glassy 73.3Al₂O₃–17.1La₂O₃–9.5SiO₂ (mol%); r2SCAN+rVV10 (remark: a learned potential made the glass; this method failed its lab check; its conductivities tend to be low); thermal conductivity (Allen-Feldman, 300 K): 1.03 W m-1 K-1; thermal diffusivity α at 300 K: 0.458 mm²/s
glassy 85.7SnO₂–9.7Al₂O₃–4.6In₂O₃ (mol%); r2SCAN+rVV10 (remark: a learned potential made the glass; this method failed its lab check; its conductivities tend to be low); thermal conductivity (Allen-Feldman, 300 K): 0.797 W m-1 K-1; thermal diffusivity α at 300 K: 0.326 mm²/s